Simulation summary

Compound & Space group & System & Method & Remark & Result \\
\hline
missing O atom with F added, near the boundary of amorphous SiO$_{2}$ on amorphous InGaZnO$_{4}$ (model 2) & - & distance from interface 1 into the amorphous SiO$_{2}$: 0.4 Å & DFT-HSE06 & one site in one model & net spin moment of the cell at charge -1 0.00 μ_B; d(F–Si), shortest bond of the F atom, q = -1 1.615 Å; IAO charge of the F atom, charge state -1 -0.50 e \\
4H-SiC & P63mc & Ga on C's site, 4H polytype, hexagonal (h) C site, charge +1, 2 unpaired electrons, no free-carrier scattering, 1e20 defects/cm³, averaged over directions & HSE06 (partly with r²SCAN force constants) + T-matrix and Boltzmann transport & the same calculation in r2SCAN missed its lab check on dopants that give free carriers; the defect's scattering is probably a little low; leaves out scattering by the defect's spin or reorientation; from a small supercell, whose images affect the defect strongly & lattice thermal conductivity κ$_{L}$ at 300 K for a boundary mean free path of 20 nm 22.5 W m-1 K-1; lattice thermal conductivity κ$_{L}$ at 300 K for a boundary mean free path of 100 nm 42.5 W m-1 K-1; lattice thermal conductivity κ$_{L}$ at 300 K for a boundary mean free path of 1000 nm 66.5 W m-1 K-1 \\
Zn(C$_{2}$H$_{5}$) + H → Zn + C$_{2}$H$_{6}$ (all species adsorbed on Ru(0001)) & - & - & harmonic transition-state theory on rev-vdW-DF2 & this method missed its lab check on barriers & log₁₀(k$_{1}$/s⁻¹), forward step, per site with θ = 1 for each adsorbed reactant, T = 200 °C -0.8; log₁₀(k$_{1}$/s⁻¹), forward step, per site with θ = 1 for each adsorbed reactant, T = 300 °C 1.6; log₁₀(k$_{1}$/s⁻¹), forward step, per site with θ = 1 for each adsorbed reactant, T = 400 °C 3.2; common logarithm of the rate constant of the back reaction in s⁻¹ per site, at 300 °C and unit coverages 0.9 \\
bare WZ ZnO (10$\bar{1}$0) surface & - & etch step CH2F2(g) → CH2F (on 1 O and 1 Zn) + F (on 1 Zn) (CH2F2 breaking its C-F bond), A$_{cell}$ = 1.34 nm² & r²SCAN+rVV10 & - & calculated band gap of the thin slab before the reaction step, including surface states 1.23 eV; calculated thin-slab band gap including surface states at the transition state 1.25 eV; calculated thin-slab band gap including surface states with the products adsorbed 1.27 eV \\
amorphous indium-gallium oxide (1:5 In:Ga) & - & Ga atom (bonded to 4 O at 1.84 to 1.87 Å), no defects, quench #1 & r²SCAN with semicore states & such values missed their lab check; a learned potential made the glass & ⁷¹Ga quadrupolar coupling constant C_Q -20.3 MHz \\
a shorted capacitor of wurtzite Al0.67Sc0.33N (0001) between N-ended TaN(111) electrodes & - & 8 cation planes thick, ordered alloy with zigzag chains of the rarer cation, rock-salt TaN strained to fit the film, abrupt single-domain model & RPBE on r²SCAN+rVV10 geometries & not checked against measurements; the electrode is strained by up to 5.4%; an electrode reconstructed & E$_{z}$ in the film (+z along the out-of-plane polarization) -0.4 MV/cm \\
Al(CH$_{3}$)$_{2}$F(ads) on RhAl(110) with Al/Rh termination & - & - & rev-vdW-DF2 & this method missed its lab check on binding energies & harmonic Gibbs free energy of adsorption at 10 Pa and 200 °C -0.29 eV; harmonic Gibbs free energy of adsorption at 10 Pa and 300 °C 0.00 eV; harmonic Gibbs free energy of adsorption at 10 Pa and 400 °C 0.28 eV \\
vacuum-separated HfO$_{2}$ (100) slab containing 6 cation planes and constructed from the non-centrosymmetric orthorhombic structure (space group Pca2_1) & - & polar c axis, 2 O adsorbed as peroxide per 25 Å² cell on each surface & HSE06 on r²SCAN+rVV10 geometries & not checked against measurements; the k-mesh can miss a band edge & EA (bulk band edge, mean of both faces) 3.85 eV \\
beta-N$_{4}$Si$_{3}$ & - & carbon–aluminum defect pair ($\mathrm{C_{Si}}$–$\mathrm{Al_{Si}}$), charge 0, spin 1/2, about C1 symmetry, nucleus: N with 2 Si at 1.71 Å and 1 Al at 1.84 Å, 2.71 Å from the atom with the most spin & DFT-HSE06 & - & ¹⁴N HFC principal value A$_{ii}$ (lowest in magnitude) 5.05 MHz; ¹⁴N principal hyperfine coupling constant (middle by magnitude) 5.10 MHz; principal ¹⁴N hyperfine coupling constant of largest magnitude 25.6 MHz; core contribution to A$_{iso}$(¹⁴N) -6.62 MHz \\
Al$_{3}$Ni$_{2}$ & #164 & nickel-site vacancy & PBEsol + dilute-defect thermodynamics & the same calculation in r2SCAN missed its lab check on diffusion in compounds & apparent defect formation energy at 300 °C, stoichiometric composition 0.71 eV; apparent activation energy of defect formation at 300 °C for a 0.2 at.% Al excess 0.39 eV; apparent activation energy of defect formation at 300 °C for a 0.2 at.% Ni excess 1.24 eV \\
amorphous indium-zinc oxide (1:1 In:Zn) & - & O atom (bonded to 2 In and 2 Zn; 3.28 Å from the defect) at an O vacancy (charge +2; the missing O was bonded to 2 In and 2 Zn; nearest metals Zn at 2.3 Å, In at 2.5 Å, In at 2.7 Å, Zn at 3.1 Å and Zn at 3.2 Å) & HSE06 on r²SCAN geometries & such values missed their lab check; a learned potential made the glass & ¹⁷O quadrupole coupling constant (C_Q) 1.88 MHz \\
rearranged OH-terminated amorphous Al$_{2}$O$_{3}$ with 1.8 OH/nm² replaced by F & - & reaction OH(surface) + 1/2 F2(g) → F(surface) + 1/2 O2(g) + 1/2 H2(g), 1.11 nm² slab cell & r²SCAN+rVV10 & not checked against measurements; one patch of a glass that a learned potential made & mean reaction energy between zero coverage and this coverage -0.84 eV \\
BHF adsorbed on Mo(111) & - & - & RPBE//rev-vdW-DF2 & the same calculation in rev-vdW-DF2 missed its lab check & formation energy E$_{f}$ with respect to gaseous BH$_{3}$, HF and H$_{2}$ -2.37 eV \\
amorphous In-Ga oxide (In:Ga = 3:1) & - & In atom (neighbours O at 2.12, 2.14, 2.15, 2.19 and 2.56 Å; H at 1.82 Å; nearest metal In at 3.13 Å; 1.82 Å from the defect) at interstitial H (charge -1; as H on metal; nearest metals In at 1.8 Å, In at 1.9 Å, Ga at 3.1 Å, In at 3.2 Å and In at 3.4 Å) & LAK ΔSCF on r²SCAN geometries & not checked against measurements; a learned potential made the glass; usually not the lowest form at this charge; includes a lasting rearrangement of the glass; without the cell's charged background, about 0.2 eV higher per unit of positive charge & In 3d core-level binding energy shift relative to the In average in the defect-free film -0.15 eV \\
the reaction CHCHCHO* → CHCHCO* + H* on Cu(111) & - & - & harmonic transition-state theory on RPBE//rev-vdW-DF2 & - & lg(k$_{fwd}$/s⁻¹) at 200 °C 4.6; lg(k$_{fwd}$/s⁻¹) at 300 °C 6.1; lg(k$_{fwd}$/s⁻¹) at 400 °C 7.2; common logarithm of the rate constant of the back reaction in s⁻¹ per site, at 300 °C and unit coverages 9.3 \\
the gas-phase insertion PtCl2(CO)2 + SiF2 → Pt(SiClF2)Cl(CO)2 & - & - & CCSD(T)//ωB97X-D3(BJ) & the same calculation in ωB97M-V missed its lab check on activation energies; a lower saddle may exist; its basis overbinds saddles with such heavy atoms, so the barrier is probably too low & ΔH‡(298 K) relative to separated reactants on the singlet surface -5.0 kJ/mol \\
amorphous indium-gallium oxide (1:2 In:Ga) & - & O atom (neighbours Ga at 1.94 Å (which has 5 O), In at 2.04 Å (3 O), In at 2.29 Å (7 O); 4.13 Å from the defect) at an O vacancy (charge +1; the missing O was bonded to 1 In and 2 Ga; nearest metals Ga at 1.5 Å, Ga at 2.1 Å, In at 2.2 Å, Ga at 3.4 Å and Ga at 3.4 Å) & DFT-r2SCAN & a learned potential made the glass; this form is never the stable one in HSE06 & s-like net spin within the atom's PAW radius 0.002 electrons; α minus β p-electron population in the atom's PAW sphere 0.056 electrons \\
a-InGaZnO (In:Ga:Zn = 3:1:2) & - & In atom (neighbours O at 2.08, 2.12, 2.15, 2.16 and 2.24 Å; nearest metal Zn at 3.17 Å; 2.75 Å from the defect) at interstitial H (charge 0; as H on metal; nearest metals Zn at 1.8 Å, In at 2.3 Å, In at 2.8 Å, Zn at 3.0 Å and Ga at 3.1 Å) & LAK on r²SCAN geometries & a learned potential made the glass; the structure isn't a minimum in HSE06; this form is never the stable one in HSE06 & s-like net spin within the atom's PAW radius -0.003 electrons; α minus β p-electron population in the atom's PAW sphere -0.003 electrons; d contribution to the atomic spin moment inside the PAW sphere -0.001 electrons \\
gaseous NbOF & - & name: fluorooxoniobium & ωB97M-V without VV10//ωB97X-D3(BJ) & not checked against measurements & mean static electronic polarizability ⟨α⟩ 8.95 Å^3 \\
silicon–chlorine bond scission in SiH$_{3}$-Cl on reaction with HF$_{2}$⁻ under aqueous conditions & - & explicit solvation by 3 further H2O, 1 mol dm⁻³ etchant, by an associative mechanism & ωB97M-V/SMD//B3LYP-D4 & this method missed its lab check; the change with temperature is unreliable; rough, as its top isn't a saddle & ΔG‡ at 80 °C (maximum rise in G from the reactants or any prior minimum) 32.3 kJ/mol; log10(k$_{Eyring}$/s⁻¹) per bond at 80 °C with 1 mol/L etchant 8.1 \\
gaseous MgCpH & - & name: (cyclopentadienyl)hydridomagnesium & ωB97M-V without VV10//ωB97X-D3(BJ) & not checked against measurements & mean static electronic polarizability ⟨α⟩ 11.8 Å^3 \\
Si & - & nitrogen substitutional, q = -1, N relaxed off-site, no electron–phonon scattering, defect density 1e20 cm⁻³ & PBEsol (partly with r²SCAN force constants) + T-matrix and Boltzmann transport & the same calculation in r2SCAN missed its lab check on dopants that give free carriers; from a small supercell, whose images affect the defect strongly; sensitive to a small gap between the defect's levels & reduction in lattice thermal conductivity at 300 K 60 %; additional thermal resistivity at 300 K 12 m K/kW \\
Mo atom inserted into amorphous Ta$_{4}$N$_{5}$ & - & optimized from starting points in the largest free-volume pockets, avg. over sites & DFT-r2SCAN & not checked against measurements; a learned potential made the glass; the glass settled further at some sites & heat of solution relative to bulk Mo 1.14 eV \\
isolated Se⁰–La⁰ atom pair & - & lowest-energy spin-unrestricted solution found & scalar-relativistic r²SCAN & - & N↑ − N↓ at 0.7 Å separation 3; N↑ − N↓ at 0.8 Å separation 1; N↑ − N↓ at 0.9 Å separation 1; N↑ − N↓ at 1 Å separation 1; N↑ − N↓ at 1.1 Å separation 3; N↑ − N↓ at 1.2 Å separation 3 \\
HfO$_{2}$:Mn (Pca2₁, 3.12% cation-site substitution, 1.56% of O sites vacant for charge balance) & - & cell relaxed to zero stress, single Hf$_{31}$MnO$_{63}$ SQS, all units switched together through Pbcm, oxygen penetrating the cation planes & DFT-r2SCAN & not checked against measurements & switching barrier E$_{b}$ 173.1 meV per formula unit; energy of the switched state referenced to the as-built state, dopants staying on the same sites 0.0 meV per formula unit; P$_{sp}$ (half the switching charge along c) 67.7 μC/cm² \\
HfZrO4 & Pc & interstitial H, polar orthorhombic phase, Hf and Zr in alternate (001) planes, charge 0, spin 1/2, about C1 symmetry, nucleus: Zr with 7 O at 2.05 to 2.25 Å, 3.53 Å from the atom with the most spin & DFT-HSE06 & not checked against measurements; this charge is never the stable one & C$_{Q}$(⁹¹Zr) -21.5 MHz; quadrupolar asymmetry parameter η$_{Q}$ 0.35 \\
one silicon atom on free-standing single-layer hexagonal BN containing a single nitrogen vacancy & - & the relaxed defect's two sides differ, and one is called the upper, where it lands from above & RPBE-D3(0) on r²SCAN+rVV10 geometries & - & net spin magnetic moment μ$_{s}$ 1 μ_B \\
Co solute at the Σ5(210)[001] STGB in bcc Nb & - & Γ = 1/0.98 atoms/nm² & DFT-r2SCAN & only its sign was checked against measurements; the two sides sheared, so it depends on the coverage & Rice-Wang change in cleavage work per impurity atom (negative when embrittling), impurity left in place on cleavage 0.63 eV; change in work of separation per unit area (solute left in its as-cleaved position) 0.10 J/m2 \\
amorphous In$_{2}$O$_{3}$ (a-In$_{2}$O$_{3}$) & - & O atom (bonded to 3 In; 2.62 Å from the defect) at an O vacancy (charge +2; the missing O was bonded to 4 In; nearest metals In at 2.2 Å, In at 2.5 Å, In at 2.9 Å, In at 3.0 Å and In at 3.6 Å) & HSE06 on r²SCAN geometries & such values missed their lab check; a learned potential made the glass & ¹⁷O quadrupole coupling constant (C_Q) 6.20 MHz \\
bismuth-doped silicon (Fd-3m) with a substitutional dopant concentration of 7.7×10²⁰ cm⁻³ (1.56 at.%) & - & without spin-orbit coupling, periodic arrangement of neutral dopant atoms, undoped bulk r2SCAN cell dimensions & HSE06 on r²SCAN geometries & not checked against measurements & ratio of free-electron concentration to dopant concentration 1; calculated band gap E$_{g}$ of the undoped host 1.142 eV \\
Sr$_{3}$Ti$_{2}$O$_{7}$ in the Ruddlesden-Popper structure & - & relaxed to zero stress & DFT (LDA) & not checked against measurements & energy relative to 2 perovskite SrTiO3 + 1 rock-salt SrO -231.1 meV per formula unit \\
a-InGaZnO$_{4}$ model prepared by cooling at 3 K/ps & - & In atom (neighbours O at 2.07, 2.16, 2.20 and 2.59 Å; nearest metal Zn at 3.30 Å; 2.13 Å from the defect) with the most spin in its sphere at an O vacancy holding two H (charge +1; as H2; the missing O was bonded to 1 In, 1 Ga and 1 Zn; nearest metals In at 2.1 Å, Zn at 2.4 Å, Zn at 2.9 Å, Ga at 3.0 Å and Ga at 3.2 Å) & HSE06 on r²SCAN geometries & not checked against measurements; a learned potential made the glass; it may ionize in a larger cell; this method's Ga and In couplings were 30 to 70% too small in two measured radicals; the isotropic part lacks core polarization; this form is never the stable one in HSE06 & A$_{iso}$(¹¹⁵In) 6934 MHz; ¹¹⁵In A-tensor principal value (smallest by absolute value) 6850 MHz; principal value of A(¹¹⁵In) with the second-largest magnitude 6851 MHz; ¹¹⁵In HFCC (largest-magnitude principal component) 7101 MHz \\